1. YScTa2O8 (P2): PBEsol d_min(Y–first shell) 2.184 Å, d_max from Y to its first coordination shell 2.326 Å
2. Al1 Ga2 N4 Y1 (Pm, no. 6): PBEsol d_min(Y–first shell) 2.137 Å, d_max from Y to its first coordination shell 2.285 Å